an N vacancy with added H near the interface of SiO2 on GaN(1-100), 0.5 Å into the GaN from interface 1 by HSE06 (remark: one site in one model; the defect moves or rebonds away from this site; includes a wider rearrangement of the stack; the passivant doesn't stay bonded at the defect; its depth differs with its charge; not checked against measurements) -> energy gained by binding H, relative to interstitial H 5.7 Å into GaN, for EF at the GaN valence-band edge 0.02 eV